Computed values

We ran transition-state theory on rev-vdW-DF2//r²SCAN+rVV10 on tetrakis(dimethylamido)hafnium adsorbed on a full inhibitor layer of ethanol (bound by EtOH → C2H5O* + ½ H2; 6.7 per nm²) on bare W(110) (1.48 nm² cell, gas at 10 Pa) (remark: not checked against measurements; with estimated vibrations) and found that its lg θ_eq for molecular adsorption at 250 °C, with no reactions considered is -10.2. When the gas-phase dissociative ionization e⁻ + ZnMe(GeH3) → ZnMe⁺ + GeH3 + 2 e⁻ is calculated with B2GP-PLYP-D3(BJ)//ωB97X-D3(BJ) (remark: not checked against measurements), the thermochemical reaction threshold ΔE(0 K) is 10.15 eV. We ran r2SCAN on an O2_i molecule in a-In-Ga-Zn-O at an In:Ga:Zn atomic ratio of 3:1:2 (at a site beside a void where it rests at charge 0 as a triplet O2 molecule, with O bonded to In at 2.64 Å, and O bonded to In at 2.53 Å, In at 2.59 Å) (remark: a learned potential made the glass; not checked against measurements, and a related check on crystals missed; one site in one model) and found that its effective U parameter (correlation energy) is -0.21 eV. When AlHI adsorbed on the Mo (110) facet is calculated with RPBE//rev-vdW-DF2 (remark: the same calculation in rev-vdW-DF2 missed its lab check; an adsorbate has partly split; some starts fell apart, so it may be short-lived), the formation energy using bulk aluminum and the gas-phase HI molecule as references is -2.32 eV. When titanium impurity at the CSL Σ9 (221)[1-10] symmetric tilt boundary in fcc copper (substitutional at a Cu site 1.6 Å from the GB plane, one solute per 0.77 nm²) is calculated with r2SCAN (remark: this method missed its lab check), the segregation energy ΔE_seg from a bulk Cu substitutional site (negative if bound) is -0.10 eV. When gaseous C2F (name: fluoroethynyl radical) is calculated with CCSD(T)//ωB97X-D3(BJ) (remark: not checked against measurements), the vertical ionization energy is 11.53 eV, the vertical EA is 3.12 eV and the vertical photodetachment energy of the anion is 3.54 eV. We ran LDA on HfO2:(Al,Nb) in the polar Pca2₁ phase, on 12.5% and 12.5% of cation sites respectively (zero stress, single Hf24Al4Nb4O64 SQS, single domain, axis 1 ∥ long axis, axis 3 ∥ P (fluorite reference)) (remark: not checked against measurements) and found that its effective piezoelectric coefficient d33,f of a clamped film along c is -4.14 pm/V. When an O vacancy binding two H atoms in amorphous In-Ga-Zn-O (In:Ga:Zn = 1:1:2) (mean across sites) is calculated with HSE06 (relaxed in HSE06) (remark: a learned potential made the glass; not checked against measurements; in r2SCAN it would probably ionise first at some sites), the minimum one-step diffusion barrier for H hopping between metal neighbors in the 0 charge state is 0.91 eV, the lowest single-step E_a (2 M–H → H2, q = 0) is 1.24 eV and the lowest energy barrier for converting two metal-bonded hydrogen atoms into one metal-bonded hydrogen and a hydroxyl group in a single hop (charge state 0) is 1.11 eV.